* SnZnSb₂(1 1 0) surface (I4̄2d, tetragonal), slab thickness = 4.4 Å: PBEsol calculated band gap 0.48 eV [experimental value: bulk SnZnSb2 (chalcopyrite, I-42d): band gap 0.4 eV (298 K)]
* ordered GaTe₀.₂₅S₀.₂₅Se₀.₅ (P3m1, trigonal): GW (G₀W₀@PBE) calculated band gap 1.31 eV
* GaAlSb2 (Cm): HSE06@PBE calculated band gap 1.06 eV
* Pb3Se2Te (P21/m), (010) surface, 8.8 Å film: PBEsol calculated band gap 0.91 eV